DFT results

(112̄0) trigonal Pt₄Cu₃Al₃ surface (#156), 8.3 Å thick film; DFT-PBEsol; WF: 4.75 eV
(1 0 0) orthorhombic NiAl₂ surface (#71), 7.8 Å thick film; DFT-PBEsol; surface energy per unit area: 1.64 J/m^2
rhombohedral Sr₃Al₂Hf₃O₁₂ (#146), neutral Al vacancy defect (Vac_Al) (site 1 of 2), 40-atom supercell, referenced to the pure elements; vdW-DF2 (remark: doubtful: it includes the strain energy of another functional's geometry); energy of formation: 11.49 eV
Hf2SnSe6 (C2/m), sheet, 1 layer; r2SCAN+D3(BJ); valence band maximum below the vacuum level: 6.13 eV
orthorhombic BaH₂TeO₂F₄ (#31), substitutional Al impurity at the Te site (Al_Te), 1/4 substitution; DFT-PBEsol; substitution energy E_sub: -3.40 eV
tetragonal Sc₂InN₃ (#123), substitutional S impurity at the N site (S_N) (next to 1 In and 5 Sc), 1/24 substitution; DFT-r2SCAN; substitution energy E_sub: 1.26 eV
monoclinic Ba₂CN₂I₂ (#12), neutral I on the C site (I_C), 28-atom supercell, referenced to the pure elements; DFT-r2SCAN; energy of formation: 5.75 eV
tetragonal LaScGa₆ (#123), substitutional Zn impurity at the Ga site (Zn_Ga) (next to 8 Ga, 2 La and 2 Sc), 1/24 substitution; DFT-HSE06; density of states within about 0.4 eV of the Fermi energy: 0.371 states/eV per atom
(0001) hexagonal TiIr₃ surface (#194), 8.8 Å thick film; SG4 (remark: doubtful: it includes the strain energy of another functional's geometry); surface energy per unit area: 2.79 J/m^2
In₄S₅Br, isolated sheet, close dopant pair; TM (remark: doubtful: it includes the strain energy of another functional's geometry); pairwise interaction energy ΔE_int (positive = repulsive): -0.289 eV
orthorhombic TaW₃S₆Se₂ (#25), substitutional As impurity at the Se site (As_Se), 1/4 substitution; OFR2; density of states within about 0.4 eV of the Fermi energy: 0.273 states/eV per atom
(0 1 0) orthorhombic Rb₂Au₂SeTe surface (#38), 14.0 Å thick film; DFT-r2SCAN (remark: doubtful: the cells may differ in a second way, such as a distortion that only some of them made, so their differences needn't come from the stated change); E_vac − E_CBM: 2.40 eV
(1 1 0) cubic NbW₃ surface (#225), 4.5 Å thick film; DFT-HSE06; density of states within about 0.2 eV of the Fermi energy: 0.701 states/eV per atom
(0001) rhombohedral Mg₄Pt₃ surface (#166), 21.2 Å thick film; r2SCAN+SOC; surface energy per unit area: 1.00 J/m^2
(1 0 0) tetragonal RaBe₂P₂ surface (#139), 5.6 Å thick film; DFT-HSE06; valence band maximum below the vacuum level: 4.10 eV
Zr3Se2 (I4/mmm), (100) surface, 7.3 Å film; DFT-r2SCAN; WF: 3.62 eV
MnZn2N3 (Cmc21), (110) surface, 9.4 Å film; DFT-PBEsol (remark: not the ground state); density of states within about 0.2 eV of the Fermi energy: 0.348 states/eV per atom; spin polarization P close to the Fermi level: 35.03 %
FrPbCO3F (P-6m2), (11-20) surface, 8.1 Å film; DFT-HSE06; average nearest-neighbor distance: 1.880 Å; vertical distance between the film's topmost and bottommost nuclei: 7.668 Å; smallest interatomic separation: 1.265 Å
SnTe₅, (100) surface slab, about 11 Å thick, with selenium in place of the outermost tellurium; DFT-r2SCAN; WF: 5.79 eV
CaAg2S2 (P-3m1), (11-20) surface, 8.3 Å film; HISS; computed direct gap Eg,dir: 2.376 eV
IrPtNi2Al4 (I4mm); DFT-PBEsol; atomic volume: 12.9 Å³ per atom
(0 1 0) monoclinic CaTa₂O₆ surface (#12), 7.6 Å thick film; mBEEF; E_vac − E_CBM: 2.71 eV
hexagonal Zr₃Rh₂NiGa₃ (#189); PET-OMat-S (machine-learned potential); formation enthalpy: -0.77 eV per atom
monoclinic KCrO₂ (#12), substitutional Pt impurity at the Cr site (Pt_Cr), 1/8 substitution; LDA+U; largest local magnetic moment (spin contribution): 2.873 μ_B
W2S2SeTe (P3m1), Bi substituting for Te (site 2 of 2), 1 in 6; r2SCAN+rVV10; substitution energy E_sub: 1.21 eV
(0 1 0) monoclinic Ca₅MnP₄ surface (#8), 4.0 Å thick film; DFT-PBEsol (remark: not the ground state); largest local magnetic moment (spin contribution): 3.764 μ_B
Ti6VMoC4 (R3m), neutral O interstitial, 24-atom cell, from the pure elements; DFT-HSE06 (remark: doubtful: it includes the strain energy of another functional's geometry); energy of formation: -5.85 eV
FeCoPd2As2 (P-4m2); DFT-PBEsol; total magnetic moment per atom: 0.03 μ_B/atom
triclinic Pb₅Sn₂S₇ (#2), neutral Pb vacancy defect (Vac_Pb) (site 3 of 3), 28-atom supercell, referenced to the pure elements; DFT-r2SCAN; energy of formation: 1.57 eV
monoclinic Li₂Mg₃CdSc₂Te₈ (#5); DFT (LDA) (remark: doubtful: it includes the strain energy of another functional's geometry); enthalpy of mixing ΔH_mix from the I4̄2m end members LiCd₂ScTe₄ and LiMg₂ScTe₄: 0.077 meV per atom
La5Cu4Zn (P4/mmm); GAM; computed band gap: 0.00 eV
orthorhombic In₂GaP₃ (#25), neutral In on the P site (In_P) (site 1 of 4), 24-atom supercell; SCAN+rVV10 (remark: doubtful: the moment doesn't fit the electron count, so bands are partly filled on this k-mesh); total spin magnetic moment of the cell: 0.780 μ_B; largest local magnetic moment (spin contribution): 0.118 μ_B